Simulation summary

## Ti3Nb2N5 (space group R-3m), +1.6% biaxial strain in the (10-10) plane, other dimensions held
PET-OMAD-S (machine-learned potential) results
strain energy: 9.893 meV per atom
average in-plane stress (tensile positive): 9.608 GPa

## hcp cadmium metal, -1.5% equibiaxial strain in (10-10)
CHGNet 0.3.0 (machine-learned potential) results
strain energy: 0.518 meV per atom
average in-plane stress (tensile positive): -0.177 GPa

## InGa5P6 (space group P3m1), shear strain of +1.8% between the [1-100] and [11-20] directions
PET-OMat-S (machine-learned potential) results
strain energy: 0.922 meV per atom
τ: 0.763 GPa

## lithia (space group Fm-3m), +2.4% equibiaxial strain in (001)
DFT (PBE) results
strain energy: 5.493 meV per atom
average in-plane stress (tensile positive): 4.848 GPa

## BaSr2Ti3O9 (space group P-3m1), +1% equibiaxial strain in (11-20)
DFT (PBEsol) results
strain energy: 2.785 meV per atom
average in-plane stress (tensile positive): 3.644 GPa

## ordered Cd0.75Zn0.25S0.5Se0.5 (space group Pm), uniaxial [010] strain of +0.75%
Stillinger-Weber (force field) results
strain energy: 0.407 meV per atom
uniaxial stress (tension positive): 0.693 GPa

## ordered SnGe1.5Si0.5N4 (space group C2/m), uniaxial [100] strain of +0.8%
DFT (PBEsol) results
strain energy: 0.789 meV per atom
uniaxial stress (tension positive): 3.116 GPa

## ordered Mg0.25Zn0.75O (space group Pm), shear strain of +1.5% between the [100] and [001] directions
rigid-ion Morse (force field) results
strain energy: 0.345 meV per atom
τ: 0.631 GPa

## SnSi2Ge3 (space group P3m1), +0.5% biaxial strain in the (0001) plane
GFN1-xTB (tight binding) results
strain energy: 0.464 meV per atom
average in-plane stress (tensile positive): 0.647 GPa

## ordered MoS0.5Se1.5 (space group Imm2), -1% equibiaxial strain in (010)
PET-OMAD-S+D3(BJ) (machine-learned potential) results
strain energy: 2.861 meV per atom
average in-plane stress (tensile positive): -2.555 GPa

## Bi4Te3SSe2 (space group Pm), -1% uniaxial strain along [001]
GFN1-xTB (tight binding) results
strain energy: 0.241 meV per atom
uniaxial stress (tension positive): -0.288 GPa

## Nb3W3Zn4 (space group Amm2), -2.4% equibiaxial strain in (010)
PET-OMat-S (machine-learned potential) results
strain energy: 19.89 meV per atom
average in-plane stress (tensile positive): -8.623 GPa

## lithium metatitanate (space group Immm), shear strain of +3.38% between the [001] and [100] directions
rigid-ion Morse (force field) results
strain energy: 1.243 meV per atom
τ: 1.313 GPa

## CoPd3Cu2Sn6 (space group P-3m1), uniaxial [0001] strain of -3%, laterally clamped
DFT (r2SCAN) results
strain energy: 9.510 meV per atom
uniaxial stress (tension positive): -5.946 GPa

## Y4AgHg2In (space group R-3m), shear strain of +1.12% between the [0001] and [11-20] directions
PET-OMat-S (machine-learned potential) results
strain energy: 0.195 meV per atom
τ: 0.219 GPa

## Fe4Co3Pd (space group Im-3m), shear strain of +2.4% between the [001] and [110] directions
EAM (force field) results
strain energy: 2.525 meV per atom
τ: 2.854 GPa

## lithium-intercalated graphite (LiC6), +3% equibiaxial strain in (0001)
PET-OMAD-S (machine-learned potential) results
strain energy: 45.64 meV per atom
average in-plane stress (tensile positive): 27.56 GPa

## B6N3AsP2 (space group Cm), +2% equibiaxial strain in (001)
GFN1-xTB (tight binding) results
strain energy: 12.47 meV per atom
average in-plane stress (tensile positive): 10.59 GPa

## Al2SnO5 (space group Cmcm), +0.8% biaxial strain in the (001) plane
MACE-MPA-0 (machine-learned potential) results
strain energy: 1.261 meV per atom
average in-plane stress (tensile positive): 2.215 GPa

## GeSi13 (space group R3m), uniaxial [1-100] strain of -3%
Tersoff (force field) results
strain energy: 7.908 meV per atom
uniaxial stress (tension positive): -4.105 GPa

## Bi2Te2Se (space group R3m), uniaxial [1-100] strain of -1.6%
GFN1-xTB (tight binding) results
strain energy: 0.706 meV per atom
uniaxial stress (tension positive): -0.486 GPa

## ordered Hg0.5Zn0.5Te (space group P-4m2), uniaxial [110] strain of -0.75%
PET-OMat-S+D3(BJ) (machine-learned potential) results
strain energy: 0.114 meV per atom
uniaxial stress (tension positive): -0.178 GPa

## ordered In0.75Ga0.25Te (space group I422), -3% equibiaxial strain in (110)
PET-MAD-S 1.6 (machine-learned potential) results
strain energy: 9.416 meV per atom
average in-plane stress (tensile positive): -1.680 GPa

## K5CuSb2 (space group R-3m), +2.4% equibiaxial strain in (0001)
DFT (LDA) results
strain energy: 6.133 meV per atom
average in-plane stress (tensile positive): 1.185 GPa